Computed values

Formula  Space group  Method  Result
potassium pentachloronitrosylruthenate  Pnma, no. 62  r²SCAN  elastic constant (C44) 6.1 GPa; elastic constant (C55) 7.2 GPa; elastic constant (C66) 6.1 GPa
Pd6Au5Sb  Immm, no. 71  r²SCAN  elastic constant (C44) 78.3 GPa; elastic constant (C55) 32.4 GPa; elastic constant (C66) 59.2 GPa
Cu6InGa  Pmm2, no. 25  r²SCAN  elastic constant (C11) 234 GPa; elastic constant (C12) 100 GPa; elastic constant (C13) 97.7 GPa; elastic constant (C22) 160 GPa; elastic constant (C23) 135 GPa; elastic constant (C33) 169 GPa
ZnMoF5  P21/c, no. 14  r²SCAN+U  elastic constant (C44) 13.5 GPa; elastic constant (C55) 19.8 GPa; elastic constant (C66) 34.6 GPa; elastic constant (C15) 0.8 GPa; elastic constant (C25) 5.9 GPa; elastic constant (C35) -13.6 GPa
Mg2FeSbO6  R3  r²SCAN+U  elastic constant (C11) 320 GPa; elastic constant (C12) 126 GPa; elastic constant (C13) 107 GPa; elastic constant (C33) 296 GPa; elastic constant (C44) 94.9 GPa; elastic constant (C14) 8.6 GPa
Na3Sb3O6(AsO4)2  P21/c, no. 14  r²SCAN  elastic constant (C46) -11.8 GPa
Gd2In  P63/mmc, no. 194  r²SCAN  elastic constant (C11) 91.3 GPa; elastic constant (C12) 52.5 GPa; elastic constant (C13) 23.8 GPa; elastic constant (C33) 103 GPa; elastic constant (C44) 27.2 GPa
BaSr2(PO4)2  R-3m, no. 166  r²SCAN  elastic constant (C11) 150 GPa; elastic constant (C12) 61.1 GPa; elastic constant (C13) 55.1 GPa; elastic constant (C33) 174 GPa; elastic constant (C44) 44.4 GPa; elastic constant (C14) -15.0 GPa
AgCoTe4  C2/m, no. 12  r²SCAN+rVV10  elastic constant (C11) 95.1 GPa; elastic constant (C12) 22.2 GPa; elastic constant (C13) 28.1 GPa; elastic constant (C22) 109 GPa; elastic constant (C23) 39.0 GPa; elastic constant (C33) 66.3 GPa
Ta2Nb3O12  Pbcn, no. 60  r²SCAN  elastic constant (C44) 39.7 GPa; elastic constant (C55) 20.8 GPa; elastic constant (C66) 24.5 GPa
ZrV2Al5  I4/mmm, no. 139  r²SCAN  elastic constant (C11) 160 GPa; elastic constant (C12) 90.2 GPa; elastic constant (C13) 61.2 GPa; elastic constant (C33) 179 GPa; elastic constant (C44) 112 GPa; elastic constant (C66) 116 GPa
Ag2IF·H2O  P21, no. 4  r²SCAN+rVV10  elastic constant (C44) 8.1 GPa; elastic constant (C55) 13.3 GPa; elastic constant (C66) 11.3 GPa; elastic constant (C15) -3.7 GPa; elastic constant (C25) 1.3 GPa; elastic constant (C35) -6.7 GPa
Cu2SnTe3  Imm2, no. 44  r²SCAN+rVV10  elastic constant (C44) 32.4 GPa; elastic constant (C55) 31.5 GPa; elastic constant (C66) 14.9 GPa
AsP  C2/m, no. 12  r²SCAN+rVV10  elastic constant (C44) 68.9 GPa; elastic constant (C55) 63.1 GPa; elastic constant (C66) 35.0 GPa; elastic constant (C15) -36.5 GPa; elastic constant (C25) 21.1 GPa; elastic constant (C35) -24.2 GPa
CsRb3Cd2Pb2  Pm, no. 6  r²SCAN  elastic constant (C46) 3.1 GPa
C12H30N4O4  P-1, no. 2  r²SCAN+rVV10  elastic constant (C24) 12.6 GPa; elastic constant (C25) -7.8 GPa; elastic constant (C26) -10.2 GPa; elastic constant (C34) 2.9 GPa; elastic constant (C35) -0.6 GPa; elastic constant (C36) -3.1 GPa
Ag2PtF8  C2/m, no. 12  r²SCAN  elastic constant (C11) 123 GPa; elastic constant (C12) 21.6 GPa; elastic constant (C13) 26.5 GPa; elastic constant (C22) 88.5 GPa; elastic constant (C23) 41.5 GPa; elastic constant (C33) 69.1 GPa
Nb5GaSb2  I4/mcm  r²SCAN  elastic constant (C11) 324 GPa; elastic constant (C12) 118 GPa; elastic constant (C13) 98.7 GPa; elastic constant (C33) 294 GPa; elastic constant (C44) 84.2 GPa; elastic constant (C66) 93.6 GPa
TaRh6In5  Cmmm, no. 65  r²SCAN  elastic constant (C11) 266 GPa; elastic constant (C12) 120 GPa; elastic constant (C13) 150 GPa; elastic constant (C22) 259 GPa; elastic constant (C23) 155 GPa; elastic constant (C33) 223 GPa
Ag2SiTe3  Cmc21, no. 36  r²SCAN+rVV10  elastic constant (C44) 11.4 GPa; elastic constant (C55) 12.8 GPa; elastic constant (C66) 13.5 GPa
K2NiF4-type SrLaCoO4  I4mm, no. 107  r²SCAN+U  elastic constant (C11) 325 GPa; elastic constant (C12) 63.5 GPa; elastic constant (C13) 97.0 GPa; elastic constant (C33) 293 GPa; elastic constant (C44) 79.9 GPa; elastic constant (C66) 84.1 GPa
PtC6N4H12Cl2  P-1, no. 2  r²SCAN+rVV10  elastic constant (C11) 19.5 GPa; elastic constant (C12) 12.2 GPa; elastic constant (C13) 10.5 GPa; elastic constant (C22) 20.6 GPa; elastic constant (C23) 12.2 GPa; elastic constant (C33) 22.1 GPa
ScZr3Co4  Pmmm, no. 47  r²SCAN  elastic constant (C11) 227 GPa; elastic constant (C12) 77.2 GPa; elastic constant (C13) 77.1 GPa; elastic constant (C22) 220 GPa; elastic constant (C23) 86.2 GPa; elastic constant (C33) 219 GPa
C10H15N3O8  P1, no. 1  r²SCAN+rVV10  elastic constant (C44) 9.1 GPa; elastic constant (C55) 11.1 GPa; elastic constant (C66) 14.7 GPa; elastic constant (C14) 1.1 GPa; elastic constant (C15) -13.6 GPa; elastic constant (C16) 1.9 GPa
V9Cu  Cmmm, no. 65  r²SCAN  elastic constant (C44) 51.7 GPa; elastic constant (C55) 52.9 GPa; elastic constant (C66) 1.4 GPa
Au3Ga2Bi  Pmmn, no. 59  r²SCAN  elastic constant (C44) 27.5 GPa; elastic constant (C55) 14.4 GPa; elastic constant (C66) 32.3 GPa
NASICON Na4Zr2Si3O12  -  r²SCAN  elastic constant (C11) 225 GPa; elastic constant (C12) 83.2 GPa; elastic constant (C13) 60.7 GPa; elastic constant (C33) 118 GPa; elastic constant (C44) 63.0 GPa; elastic constant (C14) -6.2 GPa
SrNiPtGe2  I-4m2, no. 119  r²SCAN  elastic constant (C11) 155 GPa; elastic constant (C12) 36.9 GPa; elastic constant (C13) 59.1 GPa; elastic constant (C33) 107 GPa; elastic constant (C44) 37.4 GPa; elastic constant (C66) 15.8 GPa
La3CrS6  Pnnm, no. 58  r²SCAN  elastic constant (C44) 49.7 GPa; elastic constant (C55) 43.3 GPa; elastic constant (C66) 33.4 GPa
Ho4Ir7Ge6  Im-3m, no. 229  r²SCAN  elastic constant (C11) 306 GPa; elastic constant (C12) 112 GPa; elastic constant (C44) 115 GPa
InU3O10  P-1, no. 2  r²SCAN+U  elastic constant (C44) 66.2 GPa; elastic constant (C55) 77.1 GPa; elastic constant (C66) 94.4 GPa; elastic constant (C14) -21.2 GPa; elastic constant (C15) -8.9 GPa; elastic constant (C16) 0.0 GPa
TiIr2  Cmmm, no. 65  r²SCAN  elastic constant (C44) 99.9 GPa; elastic constant (C55) 210 GPa; elastic constant (C66) 208 GPa